Calculated properties

Cr3Mo3Ge2 (R32, #155); OFR2 (remark: doubtful: it includes the strain energy of another functional's geometry); ΔE_mix vs. Pm-3n Cr3Ge and Pm-3n Mo3Ge 44.02 meV atom⁻¹